Y4Al3N7 (space group R3m); r2SCAN; calculated min. direct gap 1.374 eV
Au5Cu (space group P-62m); OFR2; ΔH_f 0.01 eV atom⁻¹
Cu3In2Bi (space group Amm2); r²SCAN+D4; density of electronic states g(E) within roughly 0.2 eV on either side of the Fermi level 0.333 states/eV per atom
ilmenite-type ZnGeO3 (space group R-3), +2.25% shear strain between [0001] and [1-100]; LDA; CBM effective mass 0.24 m₀